- monoclinic Li<sub>5</sub>AlS<sub>4</sub> [P2<sub>1</sub>/m, No. 11]: r²SCAN elastic stiffness C46 -11.5 GPa
- rhombohedral NaPb<sub>2</sub>ScO<sub>6</sub> [R3, No. 146]: r²SCAN Bader volume averaged over Na sites 7.9 Å^3, Bader volume averaged over Pb sites 14.6 Å^3, Bader volume averaged over Sc sites 8.7 Å^3, Bader volume averaged over O sites 14.5 Å^3
- Cs2LiFe(CN)6 [Fm-3m]: r²SCAN n(N 2p) per atom summed over filled states 3.6, barycentre of the filled part of the N 2p band referenced to the valence band edge E<sub>v</sub> -2.84 eV
- βII-lithium manganese silicate: r2SCAN+U shifted to the HSE06 gap long-wavelength index of refraction 1.68, optical permittivity ε<sub>opt</sub> 2.81, index of refraction n for 589 nm light 1.69, birefringence Δn at long wavelengths 0.016, optical birefringence at 589 nm 0.018, ν<sub>d</sub> 54
- hexagonal HfNbSnC [P6<sub>3</sub>mc, No. 186]: r²SCAN R(450 nm) 45 %, R(550 nm) 47 %, R(633 nm) 49 %, R(650 nm) 49 %
- monoclinic CsAgBaCl<sub>4</sub> [P2<sub>1</sub>/m, No. 11]: r2SCAN+rVV10 formation enthalpy -2.11 eV per atom
- orthorhombic LaMgPt [Pnma, No. 62]: r²SCAN ω<sub>p</sub> 3.28 eV, rms Fermi velocity ⟨v_F²⟩^(1/2) 3.92 ×10⁵ m/s, ρ<sub>0λ</sub> product 19.3 ×10⁻¹⁶ Ω m², smallest principal plasma frequency 2.51 eV, maximum plasma energy ħω_p 3.88 eV, ρ<sub>0λ</sub> along the best axis 13.5 ×10⁻¹⁶ Ω m²
- trigonal NaBaVF<sub>6</sub> [P312, No. 149]: HSE calculated bandgap energy 3.72 eV
- trigonal HgGeAsBr [P3m1, No. 156]: HSE calculated direct band gap 2.05 eV, calculated E<sub>g</sub>^SOC 1.74 eV, calculated minimum vertical band gap in the presence of SOC 1.94 eV
- K3InBr4 [I4/mmm]: r2SCAN + SOC valence-band spin splitting 0.00 meV, valence-band spin-splitting coefficient α 0.00 eV Å, conduction-band spin splitting 0.00 meV, conduction band spin splitting parameter α<sub>c</sub> 0.00 eV Å
- tetragonal Ca<sub>2</sub>FeIr<sub>3</sub>Si<sub>4</sub> [P-4m2, No. 115]: r²SCAN n(Fe 3d) per atom summed over filled states 6.9, E<sub>F</sub>-referenced center of mass of the occupied Fe 3d partial DOS -2.22 eV, n(Ir 5d) per atom summed over filled states 8.3, E<sub>F</sub>-referenced center of mass of the occupied Ir 5d partial DOS -3.47 eV, n(Si 3p) per atom summed over filled states 3.0, E<sub>F</sub>-referenced center of mass of the occupied Si 3p partial DOS -4.07 eV
- orthorhombic silver tetrafluoroborate [Cmcm, No. 63]: r²SCAN calculated bandgap energy 3.67 eV